Computed values

[DFT (LDA)] Si2GeSn (P-4m2, #115), -1% uniaxial strain along [001]: mean atomic volume = 23.5 Å³ per atom
[SevenNet-l3i5+D3(BJ) (machine-learned potential)] In2Ga3PAs4 (R3m, #160): mean atomic volume = 24.6 Å³ per atom
[DFT-r2SCAN] Ag6ZnSi (Pmm2, #25): mean atomic volume = 16.6 Å³ per atom
[DFT-PBEsol] Cd5HgS2Se4 (P3m1, #156): mean atomic volume = 27.2 Å³ per atom